{"compound": "PdAgO2", "space_group": "C2/m, monoclinic", "system": "neutral missing oxygen atom (3-fold site), 24-atom supercell, referenced to the pure elements", "method": "optB88-vdW", "remark": "doubtful: it includes the strain energy of another functional's geometry", "E_form [eV]": 1.96}
{"compound": "(110)-oriented MgSc2In surface", "space_group": "Pmmm, orthorhombic", "system": "7.7 Å thick", "method": "r²SCAN", "density of states within about 0.2 eV of the Fermi energy [states/eV per atom]": 1.197}
{"compound": "(100)-oriented SrPdIn4 surface", "space_group": "P2_1/m, monoclinic", "system": "4.4 Å thick", "method": "PET-OMAD-S (machine-learned potential)", "γ_surf [J m-2]": 0.78}
{"compound": "RbBa2TaO5", "space_group": "Immm", "system": "(100) surface, 4.0 Å film", "method": "r²SCAN", "IP [eV]": 3.70}
{"compound": "GdGa2", "space_group": "P6/mmm, hexagonal", "method": "HSE12s", "density of states within about 0.2 eV of the Fermi energy [states/eV per atom]": 0.341, "spin polarization around the Fermi energy [%]": -9.47, "maximum local spin moment [Bohr magnetons]": 7.198}
{"compound": "In3Se4", "space_group": "R-3m, rhombohedral", "method": "LDA", "density of states within about 0.4 eV of the Fermi energy [states/eV per atom]": 0.206}
{"compound": "KCd2Zn2As3", "space_group": "R-3m, rhombohedral", "system": "phosphorus replacing arsenic (4-fold site), site fraction 1/12", "method": "MS-B86bl", "remark": "doubtful: it includes the strain energy of another functional's geometry", "substitution energy E_sub [eV]": 0.06}
{"compound": "CmCd3O4", "space_group": "Pm-3m, cubic", "method": "HSE06", "remark": "doubtful", "density of states within about 0.4 eV of the Fermi energy [states/eV per atom]": 0.089, "spin polarization around the Fermi energy [%]": -0.71}
{"compound": "CaRhN", "space_group": "P4_2/mmc, tetragonal", "system": "neutral missing rhodium atom, 24-atom supercell, referenced to the pure elements", "method": "HSE06", "remark": "doubtful: it includes the strain energy of another functional's geometry", "E_form [eV]": 2.25}
{"compound": "(11-20)-oriented CoAgCu5 surface", "space_group": "R3m, rhombohedral", "system": "6.5 Å thick", "method": "LDA", "magnetic moment per atom [μB per atom]": 0.24}
{"compound": "Mo9NiSi6", "space_group": "C2", "system": "neutral Mo vacancy (15-fold site), 32-atom cell", "method": "r²SCAN+rVV10", "density of states within about 0.4 eV of the Fermi energy [states/eV per atom]": 0.594}
{"compound": "Hf4BC3", "space_group": "Pm-3m, cubic", "method": "AM05", "density of states within about 0.4 eV of the Fermi energy [states/eV per atom]": 0.260}
{"compound": "(11-20)-oriented SrPd2In surface", "space_group": "P6_3/mmc, hexagonal", "system": "9.2 Å thick", "method": "HSE06", "remark": "doubtful", "density of states within about 0.2 eV of the Fermi energy [states/eV per atom]": 0.321}
{"compound": "GaAl7As8", "space_group": "Pmm2", "method": "HSE06", "ΔHf [eV per atom]": -0.62}
{"compound": "Y4IrIn", "space_group": "F-43m", "system": "Rh substituting for Ir, 1 in 4", "method": "r²SCAN", "density of states within about 0.4 eV of the Fermi energy [states/eV per atom]": 0.769}
{"compound": "CoAg", "space_group": "P-3m1, trigonal", "method": "AM05", "density of states within about 0.4 eV of the Fermi energy [states/eV per atom]": 0.961, "spin polarization around the Fermi energy [%]": -67.92, "maximum local spin moment [Bohr magnetons]": 1.761}